Calculated properties

Within PBEsol on HSE06 geometries, Co on Si's site in 3C-SiC in F-43m (3C polytype, charge 0, spin 1/2, about Cs symmetry) (remark: another electronic state than HSE06's) is found to have a sum of C atomic spin populations of 0.29 electrons, a sum of Co atomic spin populations of 0.48 electrons and a sum of Si atomic spin populations of 0.23 electrons.

The Mg-vacancy pair (Mg_C–V_C) in diamond (carbon) (charge state -2, total spin 1, approximate point group D3d) was studied in DD-PBE0 on HSE06 geometries, where its sum of C atomic spin populations equals 1.95 electrons and its sum of Mg atomic spin populations equals 0.05 electrons.